Computed values

According to r2SCAN ΔSCF, an In atom (with a share of the trapped electrons; neighbours O at 2.15, 2.21, 2.27, 2.36 and 2.36 Å; nearest metal In at 2.74 Å; 2.72 Å from the defect) at interstitial H (charge -1; as a hydroxyl; nearest metals Ga at 2.4 Å, In at 2.6 Å, In at 2.7 Å, In at 2.7 Å and In at 3.2 Å) in amorphous In-Ga-Zn oxide (In:Ga:Zn = 10:1:1) (remark: not checked against measurements; a learned potential made the glass; metals trap two of the electrons, and in HSE06 such forms are almost never as stable as charge +1; includes a lasting rearrangement of the glass; without the cell's charged background, about 0.2 eV higher per unit of positive charge) has a ΔE_B(In 3d) with respect to the pristine-film In average of 0.00 eV. At the r2SCAN ΔSCF level, In incorporated on the Ga sublattice paired with interstitial Ga (In_{Ga}–Ga_{i}) in GaN (charge +3, atom: In with 4 N at 2.09 to 2.19 Å, part of the defect) (remark: such values missed their lab check, which had only other elements) shows an In 3d core-level shift with respect to In_Ga in the 0 charge state of 1.27 eV, an initial-state In 3d binding-energy shift with respect to the In_Ga defect with charge 0 of 1.28 eV and an In 3d XPS shift due to final-state effects (referenced to indium substituting for gallium in the 0 charge state) of -0.01 eV. At the r2SCAN ΔSCF level, an In atom (neighbours O at 2.03, 2.14, 2.17, 2.21 and 2.61 Å; H at 1.85 Å; nearest metal In at 3.20 Å; 1.85 Å from the defect) at an O vacancy holding two H (charge 0; as two H on metals; the missing O was bonded to 3 Ga; nearest metals Ga at 1.6 Å, Ga at 2.1 Å, Ga at 2.4 Å, In at 3.3 Å and Ga at 3.4 Å) in a-In-Ga-O (cation ratio In:Ga = 1:1) (remark: not checked against measurements; a learned potential made the glass; includes a lasting rearrangement of the glass) shows a ΔE_B(In 3d) with respect to the pristine-film In average of -0.32 eV. According to LAK ΔSCF on r2SCAN geometries, an In atom (with a share of the trapped electrons; neighbours O at 2.14, 2.18, 2.26 and 2.41 Å; nearest metal In at 2.93 Å; 2.09 Å from the defect) at an O vacancy (charge 0; the missing O was bonded to 2 In and 1 Zn; nearest metals In at 2.0 Å, In at 2.1 Å, Zn at 2.6 Å, Zn at 2.8 Å and Zn at 3.4 Å) in a-In-Zn-O (cation ratio In:Zn = 1:3) (remark: not checked against measurements; a learned potential made the glass; it may ionize in a larger cell) has a ΔE_B(In 3d) with respect to the pristine-film In average of -0.52 eV.